Relaxed structures from a DFT study of W on Al's site in InAl3As4 (P-43m)

They can include metastable forms and reference structures, such as a clean host or a free molecule. Learned potentials proposed many of the starting structures, and made any amorphous part.

A periodic cell (Al17As24In6W, net moment 3 μB), relaxed in DD-RSH-CAM:
48
Lattice="-5.7807 -5.7807 5.7807 -5.7807 5.7807 5.7807 -5.7807 0 -11.5614" pbc="T T T"
As -7.299 -1.49 -10.036
As -10.072 -1.529 -7.252
As -7.398 1.521 -7.291
Al -8.61 -2.883 -5.795
In -5.772 0.044 -5.837
Al -8.736 2.898 -5.763
In -11.569 -5.733 -5.728
In -11.588 -0.046 -5.732
As -9.952 -4.254 -4.261
As -7.242 -1.484 -4.3
As -10.078 1.49 -4.26
W -11.568 -2.908 -2.887
Al -8.621 0.021 -2.917
Al -2.893 -0.001 -2.891
Al -11.565 2.891 -2.891
As -7.248 -4.277 -1.514
As -9.954 -1.531 -1.543
As -4.27 -1.51 -1.505
As -13.05 1.492 -1.518
As -7.273 1.528 -1.518
As -10.045 4.286 -1.528
In -11.534 -0.047 -0.055
Al -8.618 -2.906 0.006
In -5.796 -0.008 -0.011
Al -8.674 2.898 -0.011
As -10.039 -4.273 1.487
As -13.053 -1.525 1.471
As -7.283 -1.503 1.523
As -10.054 1.487 1.476
As -4.316 1.501 1.513
As -7.291 4.275 1.505
Al -11.549 -2.89 2.865
Al -5.799 -2.891 2.916
Al -14.391 -0.017 2.887
Al -8.672 0.009 2.89
Al -2.954 -0.018 2.896
Al -11.537 2.89 2.869
Al -5.808 2.888 2.91
As -7.308 -4.274 4.293
As -10.059 -1.506 4.255
As -7.291 1.488 4.306
As -4.323 4.294 4.299
Al -8.725 -2.905 5.777
In -11.546 -0.009 5.786
Al -8.671 2.896 5.796
As -7.39 -1.524 7.321
As -10.075 1.527 7.299
Al -8.725 0.021 8.698

A periodic cell (Al17As24In6W, charge -1), relaxed in DD-RSH-CAM:
48
Lattice="-5.7807 -5.7807 5.7807 -5.7807 5.7807 5.7807 -5.7807 0 -11.5614" pbc="T T T"
As -7.279 -1.507 -10.037
Al -8.674 -0.015 -8.637
As -10.054 -1.521 -7.259
As -7.296 1.515 -7.285
As -10.052 4.263 -7.283
Al -8.645 -2.909 -5.773
In -5.795 -0.002 -5.79
Al -8.68 2.869 -5.764
In -11.579 -0.026 -5.749
As -10.032 -4.264 -4.252
As -7.272 -1.514 -4.256
As -10.058 1.493 -4.256
As -13.069 -1.539 -4.237
W -11.553 -2.909 -2.878
Al -14.449 -0.001 -2.889
Al -8.658 0 -2.872
Al -2.881 -0.003 -2.879
Al -11.555 2.879 -2.88
As -7.271 -4.297 -1.484
As -10.036 -1.541 -1.521
As -4.265 -1.516 -1.491
As -13.052 1.495 -1.503
As -7.27 1.518 -1.505
As -10.045 4.27 -1.503
Al -8.654 -2.891 0.01
In -17.308 -0.001 0.028
In -11.527 -0.026 -0.015
In -5.787 -0.013 0.006
Al -8.671 2.886 0.004
As -10.037 -4.292 1.502
As -13.052 -1.518 1.5
As -7.282 -1.519 1.533
As -10.055 1.506 1.52
As -4.273 1.483 1.509
As -7.279 4.267 1.512
Al -11.544 -2.899 2.874
Al -5.783 -2.898 2.926
Al -14.432 -0.014 2.88
Al -8.663 0.003 2.9
Al -11.56 2.881 2.91
Al -5.768 2.881 2.892
As -7.289 -4.29 4.301
As -10.042 -1.522 4.266
As -7.273 1.506 4.283
Al -8.671 -2.89 5.794
In -11.535 -0.015 5.791
Al -8.655 2.887 5.8
As -10.056 1.518 7.306

A periodic cell (Al17As24In6W, charge -2, net moment 1 μB), relaxed in DD-RSH-CAM:
48
Lattice="-5.7807 -5.7807 5.7807 -5.7807 5.7807 5.7807 -5.7807 0 -11.5614" pbc="T T T"
As -7.291 -1.491 -10.031
Al -8.699 -0.007 -8.623
As -7.334 1.526 -7.288
As -10.058 -1.532 -7.245
Al -8.629 -2.913 -5.765
In -5.812 0.013 -5.812
Al -8.707 2.869 -5.785
In -11.519 -5.761 -5.735
In -11.591 -0.053 -5.718
As -10.005 -4.244 -4.251
As -7.262 -1.512 -4.257
As -10.061 1.49 -4.252
As -13.08 -1.565 -4.216
W -11.564 -2.941 -2.88
Al -8.668 -0.017 -2.87
Al -2.89 0.01 -2.884
Al -11.562 2.874 -2.886
As -10.034 -1.571 -1.556
As -7.265 -4.291 -1.495
As -4.271 -1.501 -1.489
As -13.055 1.488 -1.515
As -7.287 1.531 -1.515
As -10.048 4.284 -1.519
In -11.517 -0.055 -0.054
Al -8.652 -2.878 -0.008
In -5.806 0.003 0.002
Al -8.683 2.904 -0.001
As -10.041 -4.283 1.487
As -13.06 -1.527 1.475
As -7.291 -1.507 1.537
As -10.069 1.508 1.501
As -4.293 1.49 1.51
As -7.284 4.284 1.504
Al -11.552 -2.892 2.864
Al -5.792 -2.893 2.93
Al -14.421 -0.007 2.857
Al -8.669 0.029 2.897
Al -11.552 2.886 2.905
Al -5.787 2.884 2.891
As -7.3 -4.285 4.307
As -10.046 -1.513 4.255
As -7.268 1.505 4.295
As -4.296 4.268 4.27
Al -8.683 -2.879 5.803
In -11.53 0.002 5.786
Al -8.655 2.899 5.8
As -10.056 1.53 7.31
Al -8.668 -0.015 8.663

A periodic cell (Al17As24In6W, charge -3), relaxed in DD-RSH-CAM:
48
Lattice="-5.7807 -5.7807 5.7807 -5.7807 5.7807 5.7807 -5.7807 0 -11.5614" pbc="T T T"
As -7.293 -1.489 -10.02
Al -8.706 -0.007 -8.614
As -7.343 1.521 -7.284
As -10.05 -1.541 -7.229
In -5.807 0.01 -5.814
Al -8.716 2.865 -5.796
In -11.513 -5.757 -5.72
Al -8.618 -2.916 -5.748
In -11.597 -0.076 -5.694
As -9.989 -4.244 -4.24
As -13.076 -1.599 -4.187
As -7.249 -1.513 -4.249
As -10.055 1.478 -4.247
W -11.555 -2.97 -2.863
Al -8.662 -0.027 -2.864
Al -2.883 0.014 -2.883
Al -11.561 2.863 -2.882
As -10.018 -1.592 -1.565
As -7.248 -4.292 -1.496
As -4.264 -1.498 -1.487
As -13.055 1.475 -1.509
As -7.287 1.536 -1.509
As -10.039 4.285 -1.523
In -11.506 -0.076 -0.064
Al -8.632 -2.883 -0.009
In -5.8 0.011 0.002
Al -8.681 2.909 0.005
As -10.036 -4.281 1.486
As -13.062 -1.538 1.466
As -7.282 -1.501 1.541
As -10.072 1.506 1.497
As -4.296 1.49 1.519
As -7.274 4.288 1.504
Al -11.548 -2.89 2.869
Al -5.784 -2.898 2.933
Al -14.404 -0.009 2.857
Al -8.659 0.048 2.896
Al -11.538 2.885 2.908
Al -5.787 2.881 2.896
As -7.296 -4.285 4.315
As -10.037 -1.505 4.252
As -7.249 1.501 4.302
As -4.303 4.27 4.271
Al -8.685 -2.882 5.813
In -11.517 0.007 5.789
Al -8.64 2.9 5.797
As -10.042 1.534 7.308
Al -8.662 -0.026 8.662

A periodic cell (Al17As24In6W, charge -3, net moment 4 μB), relaxed in DD-RSH-CAM:
48
Lattice="-5.7807 -5.7807 5.7807 -5.7807 5.7807 5.7807 -5.7807 0 -11.5614" pbc="T T T"
As -7.289 -1.497 -10.027
Al -8.698 -0.03 -8.612
As -10.071 -1.561 -7.243
As -7.392 1.467 -7.237
Al -8.622 -2.919 -5.768
In -5.801 0.013 -5.819
Al -8.706 2.863 -5.775
In -11.517 -5.754 -5.717
In -11.583 -0.064 -5.712
As -9.935 -4.299 -4.291
As -7.259 -1.513 -4.253
As -10.067 1.486 -4.245
W -11.564 -2.956 -2.871
Al -8.653 -0.007 -2.867
Al -2.884 0.005 -2.884
Al -11.559 2.871 -2.882
As -7.274 -4.293 -1.492
As -9.952 -1.52 -1.497
As -4.268 -1.502 -1.483
As -13.037 1.482 -1.511
As -7.262 1.54 -1.515
As -10.04 4.278 -1.519
Al -8.635 -2.875 0.017
In -11.516 -0.076 -0.05
In -5.796 0.015 0.012
Al -8.67 2.898 0.003
As -10.033 -4.289 1.49
As -13.042 -1.557 1.481
As -10.072 1.512 1.5
As -4.27 1.485 1.517
As -7.27 4.282 1.504
As -7.276 -1.496 1.559
Al -11.527 -2.894 2.869
Al -5.803 -2.905 2.935
Al -14.408 -0.032 2.855
Al -8.664 0.056 2.899
Al -11.553 2.881 2.916
Al -5.773 2.875 2.89
As -10.045 -1.5 4.243
As -7.298 -4.296 4.312
As -7.254 1.509 4.299
As -4.29 4.271 4.275
Al -8.686 -2.884 5.787
In -11.525 0.013 5.782
Al -8.653 2.886 5.802
As -7.368 -1.515 7.29
As -10.066 1.536 7.319
Al -8.668 -0.003 8.668

A periodic cell (Al17As24In6W, charge -1, net moment 2 μB), relaxed in DD-RSH-CAM:
48
Lattice="-5.7807 -5.7807 5.7807 -5.7807 5.7807 5.7807 -5.7807 0 -11.5614" pbc="T T T"
As -7.296 -1.489 -10.037
As -7.361 1.528 -7.296
As -10.068 -1.526 -7.249
Al -8.628 -2.9 -5.78
In -5.808 0.023 -5.827
Al -8.718 2.88 -5.78
In -11.533 -5.754 -5.735
In -11.6 -0.041 -5.734
As -9.987 -4.248 -4.257
As -7.258 -1.506 -4.276
As -10.069 1.491 -4.26
W -11.566 -2.907 -2.887
Al -8.644 0.003 -2.895
Al -2.893 0.011 -2.89
Al -11.566 2.884 -2.891
As -7.263 -4.284 -1.504
As -9.988 -1.544 -1.542
As -4.273 -1.498 -1.5
As -13.056 1.492 -1.518
As -7.283 1.537 -1.521
As -10.049 4.286 -1.525
In -11.52 -0.043 -0.051
Al -8.643 -2.895 0
In -5.806 0.003 -0.011
Al -8.682 2.905 -0.008
As -10.051 -4.282 1.483
As -13.057 -1.523 1.468
As -7.289 -1.502 1.524
As -10.064 1.507 1.492
As -4.303 1.496 1.505
As -7.29 4.287 1.501
Al -11.553 -2.886 2.859
Al -5.795 -2.886 2.921
Al -14.41 -0.009 2.867
Al -8.672 0.022 2.89
Al -2.936 -0.009 2.916
Al -11.55 2.891 2.891
Al -5.797 2.89 2.89
As -7.296 -4.282 4.299
As -10.053 -1.506 4.254
As -7.282 1.507 4.289
As -4.307 4.275 4.275
Al -8.702 -2.895 5.783
In -11.537 0.001 5.785
Al -8.663 2.903 5.792
As -7.353 -1.54 7.32
As -10.066 1.535 7.301
Al -8.701 0.004 8.674

A periodic cell (Al17As24In6W, charge -1, net moment 4 μB), relaxed in DD-RSH-CAM:
48
Lattice="-5.7807 -5.7807 5.7807 -5.7807 5.7807 5.7807 -5.7807 0 -11.5614" pbc="T T T"
As -7.286 -1.469 -10.036
Al -8.692 0.033 -8.647
As -10.037 -1.515 -7.273
As -7.383 1.548 -7.228
Al -8.603 -2.909 -5.824
In -5.8 0.044 -5.814
In -11.541 -5.733 -5.749
Al -8.743 2.871 -5.734
As -9.966 -4.225 -4.325
As -7.258 -1.512 -4.291
As -10.094 1.461 -4.238
W -11.568 -2.886 -2.887
Al -8.66 -0.035 -2.882
Al -2.893 -0.008 -2.89
Al -11.565 2.885 -2.891
As -7.268 -4.27 -1.491
As -4.276 -1.505 -1.491
As -13.032 1.463 -1.541
As -7.291 1.516 -1.525
As -10.058 4.306 -1.527
As -9.946 -1.562 -1.449
In -11.531 -0.064 -0.036
In -5.803 0.002 -0.001
Al -8.683 2.907 -0.022
Al -8.612 -2.892 0.061
As -10.048 -4.284 1.507
As -13.089 -1.51 1.491
As -10.064 1.51 1.482
As -4.296 1.511 1.494
As -7.287 4.28 1.492
As -7.257 -1.494 1.564
Al -11.578 -2.888 2.851
Al -5.77 -2.889 2.929
Al -14.435 0.034 2.868
Al -8.673 0.031 2.89
Al -11.553 2.89 2.89
Al -5.795 2.891 2.893
As -10.086 -1.498 4.216
As -7.299 -4.285 4.275
As -7.281 1.509 4.299
As -4.305 4.269 4.29
Al -8.733 -2.893 5.723
In -5.809 -0.064 5.81
In -11.54 0 5.777
Al -8.661 2.906 5.805
As -7.396 -1.556 7.225
As -10.057 1.515 7.305
Al -8.684 -0.033 8.66

A periodic cell (Al17As24In6W, charge -2, net moment 3 μB), relaxed in DD-RSH-CAM with forces of up to 0.10 eV/Å left:
48
Lattice="-5.7807 -5.7807 5.7807 -5.7807 5.7807 5.7807 -5.7807 0 -11.5614" pbc="T T T"
As -7.274 -1.482 -10.034
Al -8.675 0.022 -8.649
As -10.013 -1.53 -7.268
As -7.381 1.535 -7.215
Al -8.582 -2.92 -5.808
In -5.8 0.016 -5.796
In -11.507 -5.745 -5.735
In -11.565 -0.08 -5.743
Al -8.739 2.87 -5.732
As -9.95 -4.213 -4.294
As -7.259 -1.521 -4.264
As -10.081 1.452 -4.23
W -11.58 -2.899 -2.876
Al -8.664 -0.05 -2.868
Al -14.438 -0.043 -2.891
Al -2.887 -0.004 -2.879
Al -11.558 2.872 -2.881
Al -5.799 2.888 -2.905
As -7.258 -4.274 -1.479
As -9.937 -1.597 -1.453
As -4.268 -1.506 -1.48
As -13.017 1.444 -1.524
As -7.302 1.514 -1.505
As -10.049 4.293 -1.515
In -11.514 -0.094 -0.025
In -5.797 0.009 0.005
Al -8.68 2.909 0.002
Al -8.6 -2.905 0.081
As -10.054 -4.288 1.52
As -13.09 -1.522 1.502
As -10.064 1.501 1.493
As -4.29 1.506 1.505
As -7.278 4.282 1.506
As -7.246 -1.489 1.574
Al -5.753 -2.9 2.928
Al -14.427 0.023 2.885
Al -8.664 0.038 2.9
Al -11.543 2.884 2.905
Al -5.788 2.881 2.901
As -10.077 -1.495 4.228
As -7.275 -4.299 4.284
As -7.264 1.494 4.312
As -4.29 4.262 4.283
Al -8.724 -2.919 5.719
In -11.528 0.007 5.79
Al -8.644 2.899 5.805
As -7.392 -1.569 7.221
As -10.031 1.51 7.31

A periodic cell (Al17As24In6W, charge -2, net moment 5 μB), relaxed in DD-RSH-CAM:
48
Lattice="-5.7807 -5.7807 5.7807 -5.7807 5.7807 5.7807 -5.7807 0 -11.5614" pbc="T T T"
As -7.276 -1.497 -10.034
Al -8.689 -0.024 -8.621
As -7.367 1.468 -7.255
As -10.063 -1.556 -7.247
Al -8.635 -2.937 -5.76
In -5.814 0.011 -5.806
Al -8.694 2.844 -5.779
In -11.579 -0.053 -5.734
As -9.961 -4.31 -4.279
As -7.268 -1.522 -4.246
As -10.067 1.482 -4.248
W -11.56 -2.906 -2.878
Al -8.657 -0.005 -2.858
Al -2.884 -0.008 -2.88
Al -11.554 2.868 -2.881
As -7.283 -4.29 -1.488
As -9.956 -1.502 -1.472
As -4.271 -1.508 -1.486
As -13.038 1.485 -1.508
As -7.259 1.533 -1.503
As -10.048 4.277 -1.506
Al -8.647 -2.875 0.028
In -11.523 -0.055 -0.033
In -17.288 0.013 0.043
In -5.786 0.002 0.013
Al -8.674 2.897 0.004
As -10.044 -4.3 1.5
As -13.044 -1.555 1.486
As -10.068 1.514 1.511
As -4.262 1.49 1.509
As -7.271 4.277 1.509
As -7.27 -1.496 1.555
Al -11.539 -2.894 2.871
Al -5.789 -2.897 2.932
Al -14.418 -0.025 2.863
Al -8.663 0.04 2.9
Al -11.56 2.878 2.914
Al -5.769 2.878 2.889
As -10.052 -1.498 4.248
As -7.284 -4.302 4.302
As -7.261 1.516 4.291
As -4.277 4.258 4.266
Al -8.675 -2.875 5.777
In -11.538 0.001 5.784
Al -8.651 2.896 5.803
As -7.366 -1.496 7.271
As -10.069 1.528 7.305
Al -8.666 -0.005 8.661
